First-principles data

* ZrGeSiN4 (I212121), Bi substituting for Ge, 1 in 4: LDA (remark: doubtful) computed largest energy gap near the Fermi level 0.456 eV